Computed values

formula, space group, case, theory, remark, result
TiSi2 (titanium disilicide), Cmcm, "C49, axes ordered a < c < b, [010] uniaxial tension, transverse and shear stresses relaxed", DFT (r2SCAN), -, stiffness of the softest long-wavelength acoustic mode at a tensile strain of 22.5% 12.6 GPa
TaSi2 (tantalum disilicide), P6222, "C40-type, [2-1-10] tensile loading, transverse and shear stresses relaxed", DFT (r2SCAN), -, stiffness of the softest long-wavelength acoustic mode at a tensile strain of 15% 34.9 GPa
Ag3 Sn1, Pmmn, "D0a with b < c < a, relaxed shear, slip plane (010), shear direction [100]", DFT (r2SCAN), -, minimum eigenvalue of the acoustic tensor at 10.5% shear strain 5.6 GPa
Ni3Si (trinickel silicide), Pm-3m, "L1₂, (111) plane, [11-2] shear direction, other stresses zero", DFT (r2SCAN), -, minimum eigenvalue of the acoustic tensor at 3.5% shear strain 79.8 GPa
Ru (ruthenium), P63/mmc, "biaxial tension, ε_xx = ε_yy, σ_zz = 0, z ⊥ (11-20)", DFT (r2SCAN), -, lowest Christoffel eigenvalue ρv² over all propagation directions (4% biaxial strain) 141.5 GPa; lowest Christoffel eigenvalue ρv² over all propagation directions (6% biaxial strain) 117.2 GPa
PdSi (palladium monosilicide), Pnma, "MnP-type, b < a < c, uniaxial tension along [100], all other stress components relaxed", DFT (r2SCAN), -, stiffness of the softest long-wavelength acoustic mode at a tensile strain of 10% 18.9 GPa; stiffness of the softest long-wavelength acoustic mode at a tensile strain of 12.5% 18.7 GPa
CoAl, Pm-3m, "in compression along [110], other stresses relaxed", DFT (r2SCAN), "run without spin, though a magnetic state lies lower at the highest stress", effective elastic modulus of the slowest sound wave at a compressive strain of 10% 30.0 GPa